DFT results

At the B3LYP-D4/C-PCM with no outer waters level, the dication [V(NH3)(H2O)5]²⁺ in water (spin-3/2 octahedral complex) shows a V–N(NH3) distance of 2.191 angstrom, a shortest V–OH2 bond length of 2.165 angstrom and a max. vanadium–water bond length r(V–O_w) of 2.179 angstrom.